## RuCo₂NiSi₈ (Cmmm)
LAK results
electronic DOS in a window of about ±0.4 eV centered on the Fermi energy: 0.299 states/eV per atom

## Sr₃Sn₂Te₇ (I4/mmm), under 2 GPa pressure
DFT (LDA) results
remark: doubtful
electronic DOS in a window of about ±0.4 eV centered on the Fermi energy: 0.378 states/eV per atom

## Au₃Cu₃Sn₅Bi (P3m1)
DFT-r2SCAN results
electronic DOS in a window of about ±0.4 eV centered on the Fermi energy: 0.346 states/eV per atom

## W₃ReSe₈ (P6̄m2), under 1.5 GPa pressure
PBE+D3(BJ) results
remark: doubtful: the average over energy may be far from the value at the Fermi level itself, and can even change the other way
electronic DOS in a window of about ±0.4 eV centered on the Fermi energy: 0.247 states/eV per atom

## Ti₂Te₃ (P3̄1c), +1.6% uniaxial deformation along [0001], cell otherwise fixed
DFT-r2SCAN results
electronic DOS in a window of about ±0.4 eV centered on the Fermi energy: 0.766 states/eV per atom
strain energy per atom: 1.547 meV per atom
uniaxial tensile stress (negative in compression): 1.389 GPa

## RbCoF3 (Pm-3m)
SCAN results
remark: doubtful: the average over energy may be far from the value at the Fermi level itself, and can even change the other way
electronic DOS in a window of about ±0.4 eV centered on the Fermi energy: 0.771 states/eV per atom

## AuSb₂GaTe₅ (P3̄m1), applied [0001]–[11̄00] shear of +1.5%
DFT (LDA) results
electronic DOS in a window of about ±0.4 eV centered on the Fermi energy: 0.484 states/eV per atom

## ordered Ge₀.₇₅Si₁.₂₅C (P3m1), under 3 GPa pressure
rSCAN results
remark: doubtful: the k-mesh, or the interpolation on it, may be too coarse
electronic DOS in a window of about ±0.4 eV centered on the Fermi energy: 0.212 states/eV per atom

## Ti₂CN (P3m1), -1.2% [0001] uniaxial strain
DFT (LDA) results
electronic DOS in a window of about ±0.4 eV centered on the Fermi energy: 0.304 states/eV per atom

## Ca₂Mn₂N (P4/mmm)
DFT-PBE results
electronic DOS in a window of about ±0.4 eV centered on the Fermi energy: 0.799 states/eV per atom

## CoNi3Ge2Si2 (Pmm2), -3.6% uniaxial strain along [010], other dimensions held
DFT-r2SCAN results
electronic DOS in a window of about ±0.4 eV centered on the Fermi energy: 0.335 states/eV per atom
strain energy per atom: 10.46 meV per atom
uniaxial tensile stress (negative in compression): -7.724 GPa

## Mo₃ReS₈ (Imm2)
vdW-DF results
electronic DOS in a window of about ±0.4 eV centered on the Fermi energy: 0.289 states/eV per atom

## RuCoCu₄Al₆ (P2/m)
DFT-PBEsol results
electronic DOS in a window of about ±0.4 eV centered on the Fermi energy: 0.432 states/eV per atom

## Pt₁₀In₂CS (Pmmm), under 3 GPa pressure
DFT-PBEsol results
electronic DOS in a window of about ±0.4 eV centered on the Fermi energy: 0.389 states/eV per atom

## HfZrVRe₃ (P6₃mc), ε_biax = +1.5% in the (0001) plane
DFT-PBEsol results
electronic DOS in a window of about ±0.4 eV centered on the Fermi energy: 0.787 states/eV per atom
strain energy per atom: 9.698 meV per atom
mean in-plane stress (negative in compression): 6.169 GPa

## Zr₃W₃Al₂C₄ (P3̄m1)
DFT (LDA) results
electronic DOS in a window of about ±0.4 eV centered on the Fermi energy: 0.390 states/eV per atom

## Pd₈In₃Sn (P6̄m2)
SCAN results
electronic DOS in a window of about ±0.4 eV centered on the Fermi energy: 0.363 states/eV per atom

## C14 ScFe₂ (P6₃/mmc), magnetic ordering: ferromagnetic
DFT-r2SCAN results
electronic DOS in a window of about ±0.4 eV centered on the Fermi energy: 0.561 states/eV per atom
spin polarization ratio near the Fermi energy: -15.50 %
maximum spin magnetic moment on a single atom: 2.290 Bohr magnetons

## NbRuN₂ (P6̄), under 6 GPa pressure
vdW-DF results
electronic DOS in a window of about ±0.4 eV centered on the Fermi energy: 0.608 states/eV per atom

## Ge₃Bi₂Te₆ (R3m), ε_biax = -0.5% in the (0001) plane
r2SCAN+rVV10 results
electronic DOS in a window of about ±0.4 eV centered on the Fermi energy: 0.254 states/eV per atom
strain energy per atom: 0.400 meV per atom
mean in-plane stress (negative in compression): -0.354 GPa

## ordered TiS₀.₅Se₁.₅ (P3m1)
DFT (LDA) results
electronic DOS in a window of about ±0.4 eV centered on the Fermi energy: 0.322 states/eV per atom

## PbSi₂ (P3m1)
DFT-PBEsol results
electronic DOS in a window of about ±0.4 eV centered on the Fermi energy: 0.248 states/eV per atom

## CoNiSi₄ (R3̄m), -0.8% [0001] uniaxial strain
DFT-PBE results
electronic DOS in a window of about ±0.4 eV centered on the Fermi energy: 0.216 states/eV per atom
strain energy per atom: 0.739 meV per atom
uniaxial tensile stress (negative in compression): -2.209 GPa

## ordered In₀.₅Al₀.₅MnSn (P4mm), collinear AFM, moments changing sign from one (001) plane to the next
DFT-PBE results
electronic DOS in a window of about ±0.4 eV centered on the Fermi energy: 0.595 states/eV per atom
maximum spin magnetic moment on a single atom: 2.960 Bohr magnetons
energy relative to the FM-initialized state: -10.29 meV per Mn atom

## ordered Si₀.₅Ge₀.₂₅Sn₀.₂₅ (Cm), -2.4% [100] uniaxial strain
DFT (LDA) results
electronic DOS in a window of about ±0.4 eV centered on the Fermi energy: 0.129 states/eV per atom
strain energy per atom: 5.150 meV per atom
uniaxial tensile stress (negative in compression): -2.898 GPa

## TiTaWCo₉ (P3m1), +2.4% [0001] uniaxial strain
DFT (LDA) results
electronic DOS in a window of about ±0.4 eV centered on the Fermi energy: 1.138 states/eV per atom

## ZrTaC₂ (P2/m)
LAK results
electronic DOS in a window of about ±0.4 eV centered on the Fermi energy: 0.246 states/eV per atom

## ordered Co₂Si₀.₇₅Ge₀.₂₅ (Pm), magnetic ordering: ferromagnetic
DFT-r2SCAN results
electronic DOS in a window of about ±0.4 eV centered on the Fermi energy: 0.634 states/eV per atom
spin polarization ratio near the Fermi energy: -35.01 %
maximum spin magnetic moment on a single atom: 1.105 Bohr magnetons

## bcc Sn
DFT (LDA) results
electronic DOS in a window of about ±0.4 eV centered on the Fermi energy: 0.596 states/eV per atom

## La₃TiAl₂O₉ (P4/mmm)
vdW-DF-C09 results
electronic DOS in a window of about ±0.4 eV centered on the Fermi energy: 0.195 states/eV per atom
spin polarization ratio near the Fermi energy: 25.63 %
maximum spin magnetic moment on a single atom: 0.441 Bohr magnetons

## TiV₂NbO₈ (Cmm2), -3% [001] uniaxial strain
AM05 results
electronic DOS in a window of about ±0.4 eV centered on the Fermi energy: 0.413 states/eV per atom
spin polarization ratio near the Fermi energy: 68.64 %
maximum spin magnetic moment on a single atom: 1.278 Bohr magnetons

## ordered Si₂.₅Ge₀.₅Sb₄ (Pm), +1% [100] uniaxial strain
DFT (LDA) results
remark: doubtful
electronic DOS in a window of about ±0.4 eV centered on the Fermi energy: 0.294 states/eV per atom